Simulation summary

According to optB88-vdW//r2SCAN+rVV10, the reaction N-H* + butanal → N-(butanal·H)* on β-Si₃N₄(0001) surface terminated with 6.0 OH nm⁻² and 6.0 NH nm⁻² (surface cell area 1.50 nm²) (remark: not checked against measurements; the slab has a lower form) has a reaction energy (from the separated reactants to the adsorbed products, with the surface annealed) of 0.84 eV. At the RPBE//r2SCAN+rVV10 level, the reaction SiMe3(NMe2) → C5H14NSi* + H* (by C-H scission; SiMe3(NMe2) = (dimethylamino)trimethylsilane) on bare W(110) (1.13 nm² cell) (remark: not checked against measurements) shows a reaction energy (from the separated reactants to the adsorbed products, with the surface annealed) of -0.30 eV. According to optB88-vdW//r2SCAN+rVV10, the reaction HfCpCl3 → Hf(C5H5)Cl2* + Cl* (HfCpCl3 = trichloro(cyclopentadienyl)hafnium) at a full inhibitor layer of (dimethylamino)trimethylsilane (bound by SiMe3(NMe2) → SiC5H14N* + ½ H2; 1.9 per nm²), less one molecule per cell, on clean ruthenium (0001) surface (surface cell area 1.57 nm²) (remark: not checked against measurements) has a reaction energy (from the separated reactants to the adsorbed products) of -2.50 eV. According to r2SCAN+rVV10//rev-vdW-DF2, the loss of one H atom from adsorbed CHCCCH to the Mo(110) surface, leaving CHCCC* and H* (remark: not checked against measurements) has a reaction energy (each species adsorbed separately) of -0.25 eV.